Calculated properties

r2SCAN meta-GGA predicts that rhombohedral Nb3ZrC3 (R3m) has a DOS near EF (about ±0.4 eV) of 0.520 states/eV per atom. r2SCAN+D3(BJ) predicts that a neutral Pd vacancy (next to 5 In and 7 Pd) in Pd2In (C2/m) (36-atom cell) has a DOS near EF (about ±0.4 eV) of 0.318 states/eV per atom. DFT (PBEsol) predicts that ThCr2Si2-type Co2SrSi2 (I4/mmm) has a DOS near EF (about ±0.4 eV) of 0.548 states/eV per atom. r2SCAN+SOC predicts that a neutral In vacancy (next to 2 N) in In6NPSb4 (Pmm2) (24-atom cell) has a DOS near EF (about ±0.4 eV) of 0.271 states/eV per atom. DFT (PBEsol) gives neutral O at an interstitial site in trigonal Mo2TiSiC4 (P3m1) (32-atom cell) a DOS near EF (about ±0.4 eV) of 0.281 states/eV per atom. r2SCAN+D3(BJ)-ATM predicts that Lu at the Pt position in A15 PtNb3 (1 in 8) has a DOS near EF (about ±0.4 eV) of 0.964 states/eV per atom. r2SCAN meta-GGA predicts that monoclinic Cu2RhNiCa6 (Pm) has a DOS near EF (about ±0.4 eV) of 0.468 states/eV per atom and an E_mix (ref. Ca3RhCu and Ca3NiCu, both P21/m) of 1.739 meV atom⁻¹. DFT (PBEsol) gives Ge at the Al position (next to 4 Ag and 8 Al) in tetragonal Al3AgNi (I4mm) (1 in 15) a DOS near EF (about ±0.4 eV) of 0.409 states/eV per atom. DFT-LDA predicts that VNbO4 (P-6m2) has a DOS near EF (about ±0.4 eV) of 0.588 states/eV per atom, a spin polarization near the Fermi level of -6.35 % and a maximum site-projected spin moment of 0.433 Bohr magnetons. DFT (PBEsol) predicts that Zn at the Mn position (site 1 of 2) in tetragonal NiCoMn2 (I-4m2) (1 in 16) (remark: doubtful) has a DOS near EF (about ±0.4 eV) of 1.254 states/eV per atom, a spin polarization near the Fermi level of 7.17 %, a net magnetic moment of the simulation cell (spin only) of 20.01 Bohr magnetons and a maximum site-projected spin moment of 2.139 Bohr magnetons. r2SCAN+SOC predicts that neutral N at an interstitial site in monoclinic Cu6Pd6La (C2/m) (26-atom cell) has a DOS near EF (about ±0.4 eV) of 0.391 states/eV per atom. r2SCAN meta-GGA predicts that Ni substituting for Pt in Sc4PtAu2Zn (R-3m) (1 in 4) has a DOS near EF (about ±0.4 eV) of 0.650 states/eV per atom. HSEsol gives Au at the Nb position in 1T-NbS2 (P-3m1) (1 in 9) a DOS near EF (about ±0.4 eV) of 0.345 states/eV per atom. WC gives a neutral Mg vacancy in orthorhombic Rh3MgB (Amm2) (30-atom cell) a DOS near EF (about ±0.4 eV) of 0.709 states/eV per atom. DFT (PBEsol) gives tetragonal Ti4N5 (I4/m) a DOS near EF (about ±0.4 eV) of 0.232 states/eV per atom. r2SCAN+rVV10 gives a neutral Sc antisite on the Al site in rhombohedral AlPt3Sc2 (R-3m) (24-atom cell) a DOS near EF (about ±0.4 eV) of 0.530 states/eV per atom. DFT (PBEsol) gives Pd at the Pt position (site 3 of 4) in tetragonal BiPt9Sc2 (P4/mmm) (1 in 18) a DOS near EF (about ±0.4 eV) of 0.507 states/eV per atom. r2SCAN+D3(BJ) predicts that a neutral N vacancy (next to 4 Sc and 2 Zr) in orthorhombic ZrSc3N4 (Cmmm) (32-atom cell) has a DOS near EF (about ±0.4 eV) of 0.196 states/eV per atom. r2SCAN meta-GGA gives a neutral Y-on-Ga antisite (10-fold site) in YGa3 (C2/m) (36-atom cell) a DOS near EF (about ±0.4 eV) of 0.341 states/eV per atom. r2SCAN+rVV10 gives VPt9Pd2 (P4/mmm) a DOS near EF (about ±0.4 eV) of 1.236 states/eV per atom. HSE12s gives a neutral Au-on-Sn antisite in Zr6AuSn2 (P31m) (27-atom cell) a DOS near EF (about ±0.4 eV) of 0.848 states/eV per atom. r2SCAN+D3(BJ) predicts that a neutral Mo vacancy (site 2 of 2) in rhombohedral MoZrN2 (R-3) (48-atom cell) (remark: doubtful: a reported test of magnetic order or of stability may not show what is said of it) has a DOS near EF (about ±0.4 eV) of 0.314 states/eV per atom. r2SCAN meta-GGA predicts that Fe5Co6Ga (Immm) has a DOS near EF (about ±0.4 eV) of 0.273 states/eV per atom, a spin polarization near the Fermi level of 3.46 % and a maximum site-projected spin moment of 3.101 Bohr magnetons. DFT (PBEsol) predicts that Mn at the Fe position in orthorhombic FeRuP2 (Pmc21) (1 in 8) has a DOS near EF (about ±0.4 eV) of 0.462 states/eV per atom, a spin polarization near the Fermi level of -11.76 %, a net magnetic moment of the simulation cell (spin only) of 1.83 Bohr magnetons and a maximum site-projected spin moment of 0.533 Bohr magnetons.